Within DFT-LDA, rhombohedral Cu₃AuInSb (R3m, no. 160) (remark: doubtful: it includes the strain energy of another functional's geometry) is found to have an enthalpy of mixing ΔH_mix from the F-43m end members Cu₄InSb and Au₄InSb of -6.613 meV atom⁻¹.